Computed values

RPBE//r2SCAN+rVV10 gives the reaction Zr(SCH3)4* → Zr vacancy + Zr(SCH3)4(g) at a top Zr atom (originally bonded to 6 F; already out on the surface, 6.4 Å from its lattice site) on fluorinated (-111) facet of m-ZrO<sub>2</sub> carrying 18.0 F per square nanometre (after surface restructuring, in a cell of 1.33 nm²) (remark: not checked against measurements; a state may be metastable; includes a rearrangement of the surface; the surface has many rebuilt forms, and lower ones may exist; the surface is metastable, as it has a lower form) an etch product desorption energy of 0.41 eV.

HSE06 (relaxed in HSE06) predicts that an interstitial O2 molecule in amorphous In-Zn oxide (In:Zn = 1:1) (at a site beside a void where it rests at charge 0 as a triplet O2 molecule, with O bonded to In at 2.58 Å, and O bonded to Zn at 2.19 Å, Fermi level at the conduction band minimum, against O2 gas) (remark: a learned potential made the glass; not checked against measurements, and a related check on crystals missed; without dispersion; one site in one model; includes a lasting rearrangement of the glass) has a formation energy at charge -1 of 1.00 eV.